| Formula | Symmetry | Case | Method | Remark | Result |
|---|---|---|---|---|---|
| Ge(100)-(2×1), with one F on each dimer atom | - | etch step (*Ge)2(*GeF)GeF + H2O(g) + H2O(g) → (*Ge)2(*GeF)Ge(OH) + HF(g) + H2O(g) (H2O replacing F, with a second H2O as the proton's relay), 1.28 nm² cell | transition-state theory on HSE06-D3(BJ)//r²SCAN+rVV10 | r2SCAN+rVV10 missed its lab check on barriers; the products lie above the transition state | base-10 logarithm of the first-order rate constant in s⁻¹ for reaction of the adsorbed reactant at 25 °C 6.7; base-10 logarithm of the first-order rate constant in s⁻¹ for reaction of the adsorbed reactant at 250 °C 8.9; base-10 logarithm of the first-order rate constant in s⁻¹ for reaction of the adsorbed reactant at 600 °C 9.9 |
| A-La$_{2}$O$_{3}$ | - | silicon replacing lanthanum, spin state with total moment 1 μB for defect charge 0 and 0 μB for defect charge -1, metastable form of the defect at charge -1 | DFT-HSE06 | one charge is never the lowest (negative U); depends on the cell's size; the host also self-traps holes; such values missed their lab check | emission FWHM at 0 K for hole capture in charge state -1 0.42 eV |
| α-quartz SiO2 | P3221 | C on Si's site next to interstitial H, net spin 1 μB at charge 0 and 0 μB at charge -1, in a metastable form at charge -1 | DFT-HSE06 | it has rearranged away from the named sites; one charge is never the lowest (negative U); such values missed their lab check | Franck–Condon shift d$_{FC}$ in charge state 0, from the geometry of charge state -1 2.07 eV; S$_{HR}$ in charge state 0, from the geometry of charge state -1 35; effective harmonic phonon energy of the q = 0 potential energy curve in the 0/-1 configuration coordinate diagram 53 meV; Franck–Condon shift d$_{FC}$ in charge state -1, from the geometry of charge state 0 2.01 eV; S$_{HR}$ in charge state -1, from the geometry of charge state 0 31; effective harmonic phonon energy of the q = -1 potential energy curve in the 0/-1 configuration coordinate diagram 59 meV |
| dissociation of adsorbed H$_{2}$ into 2 adsorbed H on Al-terminated RuAl(100) precovered with Cl at 5.6 atoms/nm² | - | lateral cell area: 1.07 nm² | harmonic transition-state theory on r²SCAN+rVV10//rev-vdW-DF2 | the same calculation in rev-vdW-DF2 missed its lab check on clean surfaces' barriers; the search may have missed a lower arrangement of the layer | log10 k$_{f}$(200 °C) in s⁻¹ 1.9; log10 k$_{f}$(300 °C) in s⁻¹ 3.7; log10 k$_{f}$(400 °C) in s⁻¹ 4.9; log10(k$_{rev}$/s⁻¹) at 300 °C, per site at unit coverages -2.5; common logarithm of the reaction probability per surface collision from the gas phase at 300 °C, layer blocking not included -8.8 |
| Ru(cyclo[CCHCHCHCH]) adsorbed on Ru/Si-terminated CsCl-type RuSi(110) precovered with 14.4 Si per nm² | - | lateral cell area: 0.97 nm² | rev-vdW-DF2 | the surface itself rearranges; the layer rearranges into a higher form than its reference, and a lower one may exist; an adsorbed state may be short-lived | shortest adsorbate-to-substrate Ru–Si bond distance 2.36 angstrom; shortest adsorbate-to-substrate C–Si bond distance 1.89 angstrom; longest ruthenium-carbon bond length in the adsorbate 2.32 angstrom; maximum C-C bond length within the adsorbate 1.46 angstrom |
| wurtzite BeO | - | iron replacing beryllium, each chemical potential set to the energy per atom of the pure element | rev-vdW-DF2 with HSE06 band edges | not checked against measurements | energy of defect formation with the Fermi level at the gap centre 5.82 eV; energetically most favorable charge state, Fermi level halfway between VBM and CBM 0.00 e |
| Mg_3 adsorbed on pristine rutile TiO$_{2}$(110) | - | most favorable adsorption geometry found, cluster unreacted with the surface | DFT-PBEsol | the same calculation in r2SCAN+rVV10 missed its lab check; depends on the slab's thickness | energy gain per atom on clustering of isolated adatoms (positive if clustering is favourable) -0.13 eV; detachment energy of one atom to an isolated adatom -0.43 eV; energy per atom above the bulk-metal reference -0.49 eV; average binding energy per atom of the supported cluster, free-atom reference (positive = bound) 2.20 eV |
| ZrHfO$_{4}$ | Pc | nitrogen replacing oxygen neighboring magnesium replacing hafnium, polar orthorhombic, layer-by-layer Hf/Zr ordering on (001), defect charge +2, total spin 1/2, O site (nearest neighbors: 2 Hf + 1 Zr, avg. 2.11 Å), defect point group ≈ C1 | r²SCAN on HSE06 geometries | - | total hafnium spin population 0.01 electrons; total magnesium spin population 0.00 electrons; total nitrogen spin population 0.58 electrons; total oxygen spin population 0.39 electrons; total zirconium spin population 0.02 electrons |
| Ga dangling bond (backed by two As and one O) with added O near the interface of Al2O3 on cation-terminated In0.5Ga0.5As(001) | - | 0.4 Å deep in In$_{0.5}$Ga$_{0.5}$As, from interface 1 at its cation-terminated top (001) face bordering Al$_{2}$O$_{3}$ | DFT-HSE06 | one site in one model; shallow levels aren't counted; a lower structure may be missing; the passivant also bonds to other atoms; includes a wider rearrangement of the stack | stable charge state at the VBM of In$_{0.5}$Ga$_{0.5}$As 1 e; charge state with the lowest formation energy for E$_{F}$ at the CBM of In$_{0.5}$Ga$_{0.5}$As -1 e |
| amorphous Si:H at 10 at.% H concentration (cell composition H$_{12}$Si$_{108}$) | - | reaction Si-H + CH3OH → Si-OCH3 + H2 of one molecule with one Si-H bond, typical bond of 1.49 Å, target Si with 1 H and 3 Si neighbours, departing H with 1 Si neighbours | PBE0-D3(BJ) on r²SCAN+rVV10 geometries | a learned potential made the glass | computed E$_{LUMO}$ − E$_{HOMO}$ at Γ for the starting cell without the molecule 2.33 eV; computed band gap E$_{g}$ of the simulation cell (Γ point, pre-reactive complex) 2.33 eV; computed band gap E$_{g}$ at Γ for the transition structure 2.21 eV; computed E$_{g}$ (supercell, Γ, product state) 2.33 eV |
| Al$_{2}$MgO$_{4}$ | Fd$\bar{3}$m | spinel-type structure, tensile loading in the [110] direction, remaining stresses relaxed to zero | DFT-r2SCAN | past the first instability in r2SCAN | transverse strain along [001] at 17.5% tensile strain -13.5 %; transverse strain along [001] at 20% tensile strain -14.7 %; transverse strain along [001] at 22.5% tensile strain -15.8 %; transverse strain along [001] at 25% tensile strain -16.5 %; transverse strain along [001] at 27.5% tensile strain -17.1 %; transverse strain along [001] at 30% tensile strain -17.7 % |
| SiHI$_{2}$ adsorbed on Si-terminated IrSi(011) (b < a < c) precovered with 8.3 I nm⁻² | - | lateral cell area: 1.57 nm² | RPBE//rev-vdW-DF2 | the same calculation in rev-vdW-DF2 missed its lab check on clean surfaces; the layer rearranges into a higher form than its reference, and a lower one may exist; an adsorbed state may be short-lived | formation energy relative to HI(g), SiH$_{4}$(g) and H$_{2}$(g) 1.05 eV; E$_{ads}$ − E$_{ads}$(clean surface), positive if weaker 3.36 eV |
| isolated slab with 8 metal-atom layers built from bulk ferroelectric Pca21 HfO$_{2}$ in the (011) orientation | - | polar axis along c, under +1.5% biaxial strain, 1 OH⁻ adsorbed on the positive surface and 1 H⁺ on the negative surface per 38 Å² cell | one-shot HSE06 on r²SCAN+rVV10 orbitals and geometries | not checked against measurements; the bare film is only metastable | reaction energy relative to the bare film per pair of charges added to the surfaces, with uptake of H$_{2}$O (negative if favorable) -2.448 eV |
| interstitial silicon near the interface of SiO$_{2}$ on Si$_{3}$N$_{4}$ | - | 2.4 Å into amorphous Si$_{3}$N$_{4}$ from interface 1, bonded to 2 N + 1 O + 1 Si at charge +2 and to 2 N + 1 Si at charge -2 | TASK | one site in one model; includes a wider rearrangement of the stack; the defect moves or rebonds away from this site; its depth differs with its charge; the same calculation in HSE06 missed its lab check | disproportionation energy U_eff for 2 D^q → D^(q+1) + D^(q−1), q = 0 1.73 eV; disproportionation energy U_eff for 2 D^q → D^(q+1) + D^(q−1), q = -1 0.11 eV |
| zinc-blende GaAs | F$\bar{4}$3m | gold interstitial defect, q = +1 | DFT-HSE06 | rough, as an atom is too loosely held to be harmonic | Au–As stretching force constant for the 3 nearest As neighbors 5.4 eV/Å²; Au–Ga stretching force constant for the 3 nearest Ga neighbors 4.5 eV/Å² |
| β-ZrF$_{4}$(100) bearing one additional ZrF$_{4}$ unit | - | reaction Zr* + 4 F* + THF(g) → ZrF4(THF)(g) at the added Zr atom (originally bonded to 6 F), A = 1.54 nm² per surface cell | rev-vdW-DF2//r²SCAN+rVV10 | not checked against measurements | ΔE$_{rxn}$ per atom removed (overall reaction) 0.45 eV |